Crystal, Space group, Case, Functional, "Nearest-neighbour distance of Li in the bulk, charge state -2 [Å]", "Lowdin charge of Li, bulk defect in charge state -2 [e]"
GaN, P63mc, "Li on Ga's site at the threading edge (a-type) dislocation, Burgers vector 1/3⟨11-20⟩, line along [0001], glide plane (1-100), core structure: 8 ring, one defect per 10.4 Å of line", r²SCAN, 2.04, 0.78